DFT results

revTPSS gives MgGa2Te4 (C2) a volume of 32.3 Å³ per atom. DFT-r2SCAN gives Sn5HgSe6 (C2/m) a volume of 26.6 Å³ per atom.